We ran PET-OMAD-S+D3(BJ) (machine-learned potential) on MgZnHgO3 (space group P2/m) (+2% uniaxial strain along [001]) and found that its average volume per atom is 11.5 Å³ per atom.
When WO2F2 (space group Pmc21) is calculated with DFT (LDA), the average volume per atom is 18.4 Å³ per atom.
We ran DFT-PBEsol on MgGeAsP (space group I2_12_12_1) and found that its bulk elastic modulus is 63 GPa.
When CoNiF2Br2 (space group Pm) is calculated with HISS, the largest atomic spin magnetic moment is 2.691 μB.
We ran r2SCAN+SOC on CuAl7 (space group Pmmm) (on the lattice of AgAl7) and found that its density of states within about 0.2 eV of the Fermi energy is 0.370 states/eV per atom.
We ran hybrid DFT (HSE06) on the W-Mo-Pt-Ni compound WMoPtNi (space group Pmmm) and found that its density of states within about 0.2 eV of the Fermi energy is 0.584 states/eV per atom and its mean magnitude of the group velocity on the Fermi surface is 4.071 10⁵ m/s.
We ran DFT (r2SCAN) on the Hf-Co compound Hf2Co (space group I4/mcm) and found that its average volume per atom is 17.8 Å³ per atom.
We ran DFT (r2SCAN) on rhombohedral EuOF and found that its largest atomic spin magnetic moment is 6.030 μB.
We ran AK13 on MgCu2SiS4 (space group I-42m) (remark: doubtful) and found that its electron band mass is 1.15 m0.
When TaNb3Ni2 (space group Fmm2) is calculated with PBEsol+DMFT, the long-time d-shell moment in the paramagnet (maximum over sites) is 0.133 μB, the highest instantaneous on-site magnetic moment of the d electrons is 1.752 μB and the quasiparticle mass enhancement is 1.135.
We ran SevenNet-l3i5 (machine-learned potential) on Y4C3 (yttrium carbide) (space group I-43d) and found that its lowest q = 0 optical phonon frequency ν_opt (minus sign if imaginary) is 97.24 1/cm.
When AuSi (gold silicide) (space group Pnma) is calculated with DFT (r2SCAN), the E_form is 0.12 eV per atom.
When Y4Ti4Ga3Ge (yttrium titanium gallium germanide) (space group I4mm) is calculated with PET-OMat-S (machine-learned potential), the G_VRH is 36.93 GPa, the VRH Young's modulus is 94.73 GPa, the C11 is 147.5 GPa, the C12 is 31.28 GPa, the C13 is 44.48 GPa and the C33 is 119.4 GPa.
When the Co-Ni-Al compound Co2NiAl3 (space group P4/mmm) (keeping the Co2PtAl3 lattice) is calculated with hybrid DFT (HSE06) (remark: without LO-TO splitting), the highest-frequency Γ mode without LO–TO splitting is 360 1/cm.
We ran DFT (r2SCAN) on Hg2Zn2Se3Te (space group Cm) (-2.4% biaxial strain in the (001) plane) and found that its lowest q = 0 optical phonon frequency ν_opt (minus sign if imaginary) is 14.79 1/cm.
When the Ba-Pt compound BaPt3 (space group R-3m) (ε_[11-20] = -4.5%, uniaxial) is calculated with hybrid DFT (HSE06) (remark: without LO-TO splitting), the highest-frequency Γ mode without LO–TO splitting is 201 1/cm.